DFT results

When MoW2Ge3Si3 in Fmm2 is calculated with r2SCAN-L, the average DOS within approximately ±0.4 eV of the Fermi level is 0.185 states/eV per atom. We ran HSE06+D3 on the point defect S(Se) in SeO2 in P212121 (1 in 8) and found that its cell length a is 4.322 Å, its lattice constant b is 5.249 Å, its lattice parameter c is 8.018 Å, its ⟨d⟩ from the doped site to its 3 NNs is 1.563 Å and its volume change per atom is 0.097 %. We ran mBEEF on the (110) surface of TaIr in P4/mmm (6.0 Å film) and found that its E_vac − E_F is 4.85 eV. We ran PBEsol on the (110) facet of Ga4Co3Mn in P4/mmm (5.9 Å film) and found that its surface formation energy is 1.80 J/m². When ZnZrHf2P in Cmc21 is calculated with BLYP, the average DOS within approximately ±0.4 eV of the Fermi level is 0.711 states/eV per atom. When Cd2GaNO2 in Cmc21 is calculated with r²SCAN, the theoretical bandgap energy is 0.60 eV. We ran r2SCAN+SOC on Sr2RhAgN in P4/mmm and found that its theoretical bandgap energy is 0.00 eV. When the point defect S(Pt) (q = 0) in PtTiS4 in P-3m1 (36-atom cell) is calculated with HSE06+D3(BJ), the theoretical largest gap near E_F is 0.309 eV and the theoretical highest occupied to lowest unoccupied eigenvalue gap is 0.309 eV. When the point defect V(Rh) (q = 0) (4-fold site) in Rh6LaSi3Sb in P-6m2 (33-atom cell, from the pure elements) is calculated with r²SCAN, the formation enthalpy is 1.14 eV. We ran r²SCAN on the (001) facet of Mo5WNb6 in Immm (20.3 Å film) and found that its average DOS within approximately ±0.2 eV of the Fermi level is 0.725 states/eV per atom. We ran r2SCAN-L on the point defect Ta(Hf) in HfMnF6 in Fm-3m (1 in 4) and found that its total magnetic moment per cell is 21 μ_B and its maximum atom-resolved spin moment is 4.633 μ_B. We ran LDA on F substituting for O in CsRb2IrO4 in I-4m2 (1 in 16) and found that its total magnetic moment per cell is 7.003 μ_B and its maximum atom-resolved spin moment is 0.947 μ_B. We ran r²SCAN on the point defect Ni(Pt) in PtMnGe in P-6m2 (1 in 12) and found that its cell length a is 4.248 Å, its lattice parameter c is 2.939 Å, its ⟨d⟩ from the doped site to its 3 NNs is 2.340 Å and its volume change per atom is -0.977 %. When the point defect V(Cl) (q = 0) in Li2HOCl in P4mm (40-atom cell, from the pure elements) is calculated with PET-OMat-S (machine-learned potential) (remark: doubtful: it includes the strain energy of another functional's geometry), the formation enthalpy is 4.26 eV. When the (110) facet of PtMo in Pmma (7.0 Å film) is calculated with HSE06, the average DOS within approximately ±0.2 eV of the Fermi level is 0.706 states/eV per atom. When PbTe2 in I4/mcm is calculated with PET-MAD-S 1.6 (machine-learned potential), the atomic volume is 33.7 A^3/atom.